Simulation summary

Crystal	System	Functional	Remark	F 1s BE (vs. E_vac of the adsorbate-free surface, one-point calibration to experiment) [eV]
amorphous Al₂O₃ with a surface OH density of 7.2 nm⁻²	F atom (bonded to 2 Al of the surface) of reacted XeF2 (split into Xe (with no bond to the surface) and 2 × F (on Al)), coverage 0.90 × 10¹⁴ cm⁻²	HSE06 ΔSCF on r²SCAN+rVV10 geometries	its lab check passed, but had no case like this; one small patch, and a learned potential made the glass; the surface is metastable, as it has a lower form; other products may be lower	689.96
amorphous SiO₂ after drying, with 1.4 free OH/nm² and exposed, strained Si centers	F atom (in C4F6; bonded to C; F-C 1.36 Å; one of 4 alike) of reacted hexafluorobutadiene (inserted into a surface Si-O bond), coverage 0.69 × 10¹⁴ cm⁻²	HSE06 ΔSCF on r²SCAN+rVV10 geometries	its lab check passed, but had no case like this; one small patch, and a learned potential made the glass; the surface is metastable, as it has a lower form; other products may be lower	693.19